gold (Fm-3m), -2.4% [110] uniaxial strain by HSEsol -> density of states N(E) averaged over approximately EF ± 0.2 eV 0.231 states/eV per atom, mean magnitude of the group velocity on the Fermi surface 16.60 10⁵ m/s
Sr2Pd4ZnSi3 (P-4m2) by r²SCAN -> density of states N(E) averaged over approximately EF ± 0.2 eV 0.480 states/eV per atom
Y4AlS3 (I4/mmm), on the lattice of Y4InS3 by WC -> density of states N(E) averaged over approximately EF ± 0.2 eV 0.289 states/eV per atom
ZnSr2GeN (P2_1/m) by rev-vdW-DF2 -> density of states N(E) averaged over approximately EF ± 0.2 eV 0.522 states/eV per atom
C11b NbSi2 (I4/mmm) by r2SCAN+rVV10 -> density of states N(E) averaged over approximately EF ± 0.2 eV 0.285 states/eV per atom, mean magnitude of the group velocity on the Fermi surface 7.337 10⁵ m/s, energy relative to the P6422 phase 117.7 meV/atom
Au5Pt (P-62m), -3% [1-100] uniaxial strain by r²SCAN -> density of states N(E) averaged over approximately EF ± 0.2 eV 0.307 states/eV per atom, tension-positive uniaxial stress -5.236 GPa
NiPt4Co2Fe (P2/m), (100) in-plane biaxial strain of +0.5% by r²SCAN -> density of states N(E) averaged over approximately EF ± 0.2 eV 0.758 states/eV per atom, spin polarization near EF -62.34 %, largest atomic spin magnetic moment 3.263 μ_B
Nb2TiWC4 (P3m1) by HSE06 -> density of states N(E) averaged over approximately EF ± 0.2 eV 0.441 states/eV per atom
B11 AgTi (P4/nmm), -0.8% [110] uniaxial strain by r²SCAN -> density of states N(E) averaged over approximately EF ± 0.2 eV 0.416 states/eV per atom, E(ε) − E(0) 0.269 meV/atom, tension-positive uniaxial stress -0.597 GPa
AlHgZr2 (Amm2) by BEEF-vdW -> density of states N(E) averaged over approximately EF ± 0.2 eV 0.987 states/eV per atom, mean magnitude of the group velocity on the Fermi surface 3.065 10⁵ m/s, energy relative to the P4/mmm phase 83.17 meV/atom
Au2Cu3Pd3 (Cmmm) by PBEsol -> density of states N(E) averaged over approximately EF ± 0.2 eV 0.463 states/eV per atom
Fe2Co (P-3m1), +2.4% biaxial strain in the (0001) plane by PBEsol+SOC -> density of states N(E) averaged over approximately EF ± 0.2 eV 0.687 states/eV per atom, largest atomic spin magnetic moment 2.542 μ_B, highest atom-resolved orbital moment mL in absolute value 0.085 μ_B